DFT results

low-density amorphous InGaZnO₄ (4.75 g/cm³), O atom (bonded to 2 In, 1 Ga and 1 Zn; 3.42 Å from the defect) at an O vacancy (charge 0; the missing O was bonded to 1 In and 2 Ga; nearest metals Ga at 1.5 Å, In at 1.9 Å, Ga at 2.7 Å, Zn at 3.2 Å and Zn at 3.3 Å); LAK on r2SCAN geometries (remark: such values missed their lab check; a learned potential made the glass); ¹⁷O NMR quadrupolar coupling parameter C_Q: 3.68 MHz